crystal, case, method, remark, isotropic hyperfine parameter a for ¹¹B [MHz], A_dip(¹¹B) (A∥ = A_iso + 2A_dip) [MHz]
c-BN, "vacancy–carbon defect pair (V_{B}–C_{B}), charge 0, spin 1, about Cs symmetry, nucleus: B with 4 N at 1.51 to 1.58 Å, 3.04 Å from the atom with the most spin, mean of 2 alike", r2SCAN on HSE06 geometries, in a test radical the isotropic part was over 25% off the all-electron value, -9.63, 1.09